Calculations on BaSrSnBiO$_{6}$ (F$\bar{4}$3m) with MACE-MPA-0 (machine-learned potential) (remark: doubtful: the cell and its end members may not have kept one structure) yield a mixing energy relative to Ba$_{2}$SnBiO$_{6}$ and Sr$_{2}$SnBiO$_{6}$ in the Fm$\bar{3}$m structure of 2.077 meV atom⁻¹.